Ni5Ag (space group #65), at the lattice parameters of Ni5In
functional: PET-OMat-S (machine-learned potential)
lowest zone-centre optic mode frequency (negative when imaginary): 121.0 cm-1

Sn3HgPb2S6 (space group #162)
functional: HISS+SOC
density of states within about 0.4 eV of the Fermi energy: 0.101 states/eV per atom

Pd2AuZn3 (space group P4/mmm)
functional: AM05
cell volume per atom: 14 Å³ per atom

SrTiPt2Ga (space group #119)
functional: r2SCAN
density of states within about 0.2 eV of the Fermi energy: 0.930 states/eV per atom

Au2HgSiS2Se2 (space group #42)
functional: r2SCAN
remark: without LO-TO splitting
highest Γ-point phonon frequency: 467 cm-1

EuOCl (space group #166)
functional: HISS
magnetic moment: 2.0 Bohr magnetons per atom

MgB2O4 (space group C2/c)
functional: r2SCAN
formation enthalpy: -2.7 eV/atom

Al3NPAs (space group Imm2), +0.5% uniaxial strain along [010]
functional: r²SCAN0
calculated lowest direct bandgap: 2.158 eV